Computed values

compound	symmetry	case	method	mid-gap defect formation energy in the most favourable chemical-potential limit [eV]
PdCaF<sub>4</sub>	I4/mcm	sodium on the calcium site (NaCa)	the study of a defect (r2SCAN, against HSE06's band edges, with one trapped carrier's self-interaction removed)	-0.21